Computed values

compound, space group, system, theory, remark, result
Sn6GeSi5, P3m1, "neutral Sn vacancy (site 4 of 6), 36-atom cell", LDA, -, largest atomic spin magnetic moment 0.008 Bohr magnetons
Mg4PtSn, R-3m, "point defect In_Mg (10-fold site), In doping level: 2.08%", mBEEF, "doubtful: the k-mesh, or the interpolation on it, may be too coarse", DOS near E_F (about ±0.4 eV) 0.380 states/eV per atom
Fe2GaMn, Immm, -, r²SCAN, -, magnetic moment 2.12 μ_B/atom
GaAl7P8, P3m1, "neutral P vacancy (site 4 of 8), 64-atom cell, from the pure elements", vdW-DF-cx, doubtful: it includes the strain energy of another functional's geometry, formation energy 3.84 eV